Task: estimate the harmonic transition-state theory on RPBE//rev-vdW-DF2 result for the reaction Ru(CH3C(CH)C(CH2)CH3)(CO)3* → Ru(CO)3* + CH3C(CH)C(CH2)CH3* on Ru(0001) (remark: a ligand is bound by another atom than usual).
Answer: log10 k_b (s⁻¹ per site, unit coverages) at 300 °C 9.1